{"compound": "FeV11", "space_group": "#12", "system": "Vac(V) (q = 0) defect (site 1 of 5), 24-atom simulation cell, Fe-rich chemical potentials", "method": "r2SCAN meta-GGA", "defect formation energy [eV]": 2.44}
{"compound": "ordered Sn0.375Ge0.4375Si0.1875", "space_group": "#6", "system": "V(Ge) (q = 0) defect (site 2 of 7), 32-atom cell, μi = μi(pure element)", "method": "SCAN", "remark": "doubtful: it includes the strain energy of another functional's geometry", "defect formation energy [eV]": 1.82}
{"compound": "InSc2YN4", "space_group": "#12", "system": "V(N) (q = 0) defect (next to 1 In, 4 Sc and 1 Y), 32-atom cell, μi = μi(pure element)", "method": "r2SCAN meta-GGA", "defect formation energy [eV]": 3.31}
{"compound": "Co2Sc5As", "space_group": "#69", "system": "As(Co) (q = 0) defect, 32-atom cell, μi = μi(pure element)", "method": "HSE06 hybrid DFT", "remark": "doubtful: it includes the strain energy of another functional's geometry", "defect formation energy [eV]": -3.70}
{"compound": "ZrTiPt2Si2", "space_group": "R3m", "system": "neutral Pt vacancy (next to 4 Si, 3 Ti and 1 Zr), 24-atom cell, from the pure elements", "method": "r2SCAN meta-GGA", "defect formation energy [eV]": 3.80}
{"compound": "Hf3SrN4", "space_group": "#194", "system": "V(N) (q = 0) defect (3-fold site), 48-atom cell, μi = μi(pure element)", "method": "SevenNet-l3i5 (machine-learned potential)", "defect formation energy [eV]": 3.83}
{"compound": "ordered Cd0.8Zn0.2Te", "space_group": "#8", "system": "V(Cd) (q = 0) defect (site 4 of 4), 30-atom cell, μi = μi(pure element)", "method": "HSE06 hybrid DFT", "remark": "doubtful: it includes the strain energy of another functional's geometry", "defect formation energy [eV]": 3.47}
{"compound": "Al6Zn2Ni", "space_group": "#157", "system": "V(Al) (q = 0) defect (4-fold site), 27-atom cell, μi = μi(pure element)", "method": "r²SCAN+rVV10", "defect formation energy [eV]": 1.20}
{"compound": "Ge2Bi3SbTe8", "space_group": "#1", "system": "Te(Bi) (q = 0) defect (site 1 of 3), 28-atom cell, μi = μi(pure element)", "method": "rVV10", "defect formation energy [eV]": 1.18}
{"compound": "Mo2TiWTe8", "space_group": "#187", "system": "W(Mo) (q = 0) defect, 48-atom cell, μi = μi(pure element)", "method": "r²SCAN+rVV10", "defect formation energy [eV]": 0.66}
{"compound": "hafnium indium carbide MAX phase", "system": "V(C) (q = 0) defect, 32-atom cell, μi = μi(pure element)", "method": "PET-MAD-S 1.6 (machine-learned potential)", "defect formation energy [eV]": 3.56}
{"compound": "KZnB3O6", "space_group": "P-1", "system": "neutral O vacancy (site 4 of 6), 44-atom cell, from the pure elements", "method": "r²SCAN+D4", "defect formation energy [eV]": 6.22}
{"compound": "Ga2YSb", "space_group": "#123", "system": "V(Y) (q = 0) defect, 32-atom cell, μi = μi(pure element)", "method": "DFT (PBEsol)", "defect formation energy [eV]": 2.62}
{"compound": "Cd4Pt2Sr", "space_group": "#136", "system": "Sr(Pt) (q = 0) defect, 28-atom cell, μi = μi(pure element)", "method": "HSE06 hybrid DFT", "remark": "doubtful: it includes the strain energy of another functional's geometry", "defect formation energy [eV]": 2.65}
{"compound": "MoHfAs", "space_group": "#157", "system": "O(i) (q = 0) defect, 27-atom cell, μi = μi(pure element)", "method": "WC", "remark": "doubtful: it includes the strain energy of another functional's geometry", "defect formation energy [eV]": -1.93}
{"compound": "YRhGa", "space_group": "Pnma", "system": "neutral Ga vacancy, 24-atom cell, from the pure elements", "method": "DFT (PBEsol)", "defect formation energy [eV]": 2.48}